First-principles data

- Na2SiSe4 (C2/m, monoclinic): r2SCAN+rVV10 electric field gradient V_zz at Si -3.01 ×10²¹ V/m², EFG asymmetry (Si) 0.26
- CaLa3Mn4O12 (Pm, monoclinic): r2SCAN+U mean atoms-in-molecules (AIM) charge on Ca 1.62 e, mean atoms-in-molecules (AIM) charge on La 2.16 e, mean atoms-in-molecules (AIM) charge on Mn 1.85 e, mean atoms-in-molecules (AIM) charge on O -1.29 e
- Ta4Al5 (I4/mmm, tetragonal): r2SCAN formation energy per atom -0.28 eV/atom
- CsAgFeF6 (Pnma): r2SCAN+U mean atoms-in-molecules (AIM) charge on Cs 0.95 e, mean atoms-in-molecules (AIM) charge on Ag 1.30 e, mean atoms-in-molecules (AIM) charge on Fe 2.14 e, mean atoms-in-molecules (AIM) charge on F -0.73 e